DFT results

Calculations on an atomically thin sheet of WO2 (tungsten dioxide) with DFT-PBEsol yield an electron affinity of 4.90 eV.
With DFT-PBEsol, we obtain for In5 N7 Y2 (space group #166) a crystallographic density Dx of 7.725 g/cm^3, an average nearest-neighbor distance of 2.353 Å, an a-axis length of 3.358 Å, a c of 56.11 Å and a mean distance between the indium site and the 6 closest atoms of 2.351 Å.